Computed values

Calculations on SiF2I2 on the Si/Ti-terminated (0001) surface of Ti5Si3 with rev-vdW-DF2 (remark: the program warned about an electronic state; an adsorbate has partly split) yield a longest Si-I bond length within the adsorbate of 3.08 Å.